Calculated properties

We ran r2SCAN on ordered NaAl0.5Ga0.5S1.5Te0.5 [P1, no. 1] and found that its density is 3.042 g/cm³, its mean distance to the nearest neighbour is 2.428 Å, its lattice constant a is 6.376 Å, its lattice constant b is 6.434 Å, its lattice constant c is 6.624 Å and its mean distance from Al to its 3 nearest neighbours is 2.255 Å.
We ran r2SCAN on NbMo2AlC2 [P63/mmc] and found that its density is 7.342 g/cm³, its mean distance to the nearest neighbour is 2.246 Å, its lattice constant a is 3.060 Å, its lattice constant c is 18.73 Å and its mean distance from the Nb site to its 6 nearest neighbours is 2.219 Å.
When NaMg3ZnPAs2 [Pmm2] is calculated with r2SCAN, the density is 3.131 g/cm³, the mean distance to the nearest neighbour is 2.683 Å, the lattice constant a is 4.206 Å, the lattice constant b is 4.354 Å, the lattice constant c is 9.907 Å and the mean distance from the Na site to its 20 nearest neighbours is 3.875 Å.
We ran r2SCAN on CaSnF6 [Fm-3m] and found that its density is 3.028 g/cm³, its mean distance to the nearest neighbour is 2.003 Å, its lattice constant a is 8.427 Å and its mean distance from the Sn site to its 6 nearest neighbours is 1.968 Å.
When PtCuIn4 [I422, no. 97] is calculated with r2SCAN, the density is 10.00 g/cm³, the mean distance to the nearest neighbour is 2.791 Å, the lattice constant a is 6.668 Å, the lattice constant c is 5.362 Å and the mean distance from the Pt site to its 10 nearest neighbours is 2.813 Å.
When Pb2BiI [R-3m, no. 166] is calculated with r2SCAN, the density is 8.277 g/cm³, the mean distance to the nearest neighbour is 3.280 Å, the lattice constant a is 4.716 Å, the lattice constant c is 23.45 Å and the mean distance from the Pb site to its 6 nearest neighbours is 3.358 Å.
We ran r2SCAN on ordered Mg0.75Hg0.25Te [R3m, no. 160] and found that its density is 4.756 g/cm³, its mean distance to the nearest neighbour is 2.806 Å, its lattice constant a is 4.599 Å, its lattice constant c is 44.83 Å and its mean distance from the Mg site to its 4 nearest neighbours is 2.803 Å.
We ran r2SCAN on La2NiSi3 [Pmm2, no. 25] and found that its density is 5.532 g/cm³, its mean distance to the nearest neighbour is 2.592 Å, its lattice constant a is 4.090 Å, its lattice constant b is 4.394 Å, its lattice constant c is 7.028 Å and its mean distance from the La site to its 12 nearest neighbours is 3.219 Å.
We ran r2SCAN on low quartz (silica) and found that its density is 2.637 g/cm³, its mean distance to the nearest neighbour is 1.612 Å, its lattice constant a is 4.920 Å, its lattice constant c is 5.415 Å and its shortest distance from Si to another atom is 1.612 Å. When it is measured, the density is 2.65 g/cm³ (β-quartz (low-temperature form, trigonal), 293 K) and a = 4.91, c = 5.371 Å (α-quartz, natural mineral, XRD Rietveld).
When NaScSeTe [R3m, no. 160] is calculated with r2SCAN, the density is 4.413 g/cm³, the mean distance to the nearest neighbour is 2.860 Å, the lattice constant a is 4.073 Å, the lattice constant c is 21.57 Å and the mean distance from the Sc site to its 6 nearest neighbours is 2.840 Å.
We ran r2SCAN on ordered Cd0.5Mg0.5S0.5Te0.5 [Pmm2, no. 25] and found that its density is 4.266 g/cm³, its mean distance to the nearest neighbour is 2.588 Å, its lattice constant a is 4.351 Å, its lattice constant b is 4.374 Å, its lattice constant c is 6.063 Å and its mean distance from the Mg site to its 4 nearest neighbours is 2.629 Å.
We ran r2SCAN on ordered TiCuIn0.5Ga0.5 [P-6m2, no. 187] and found that its density is 7.302 g/cm³, its mean distance to the nearest neighbour is 2.584 Å, its lattice constant a is 4.318 Å, its lattice constant c is 5.738 Å and its mean distance from the Cu site to its 11 nearest neighbours is 2.771 Å.